First-principles data

At the PBEsol level, chalcopyrite-type LiPN2 (+1% [100] uniaxial strain) shows a mean electron effective mass of 0.45 electron masses.
According to mBJ, beryllium telluride [No. 216] (+1% [111] uniaxial strain) has a mean electron effective mass of 0.41 electron masses.
At the GLLB-SC level, Al3P2Sb [No. 119] (+1.6% (001) biaxial strain) shows a mean electron effective mass of 0.37 electron masses.
According to r²SCAN, Sn3Si5 [No. 115] has a mean electron effective mass of 0.28 electron masses.
At the PBE level, lithium oxide [No. 225] ((001) plane strained biaxially by +2%, remaining dimensions unchanged) shows a mean electron effective mass of 0.60 electron masses.
According to PBEsol, cubic SrF2 [Fm-3m] (at 10 GPa) has a mean electron effective mass of 0.51 electron masses.
At the LDA level, elpasolite cesium silver bismuth chloride (external pressure of 1 GPa) shows a mean electron effective mass of 0.36 electron masses.
At the rSCAN level, RbK3F4 [Pm-3m] shows a mean electron effective mass of 0.53 electron masses.